amorphous Ga-Zn-O with Ga:Zn = 1:1, O atom (bonded to 2 Ga and 1 Zn; 2.74 Å from the defect) at interstitial H (charge -1; as H on metal; nearest metals Zn at 1.6 Å, Zn at 1.7 Å, Ga at 2.8 Å, Ga at 3.3 Å and Zn at 3.4 Å)
functional: r2SCAN
remark: such values missed their lab check; a learned potential made the glass; usually not the lowest form at this charge; includes a lasting rearrangement of the glass
¹⁷O NMR quadrupolar coupling parameter C_Q: 3.72 MHz
quadrupolar asymmetry parameter ηQ: 0.70

Ag at the coincidence interface of Mo(110) with two sheets of graphene, substituting on the most open Mo site, one solute atom per 1.12 nm², matched at 16:22 surface cells, rotated by 6.2°, graphene strained by -0.1% and -2.6%
functional: r2SCAN+rVV10
remark: not checked against measurements; an idealized interface, with no sites tried inside the graphene
segregation energy relative to a substitutional site in bulk Mo (negative = favorable segregation): -1.38 eV

amorphous In-Ga-O with In:Ga = 3:1, O atom (bonded to 4 In at 2.18 to 2.35 Å), quenched structure 6, no defects
functional: r2SCAN
remark: such values missed their lab check; a learned potential made the glass; the sign means little, as η is near 1
¹⁷O NMR quadrupolar coupling parameter C_Q: 2.36 MHz
quadrupolar asymmetry parameter ηQ: 0.90

Si2H6 adsorbed on Si-terminated TaSi2(10-12) precovered with 11.8 Si per nm², 1.53 nm² cell
functional: optB88-vdW//rev-vdW-DF2
remark: the same calculation in rev-vdW-DF2 missed its lab check on clean surfaces
binding energy to the surface (negative if bound): -0.56 eV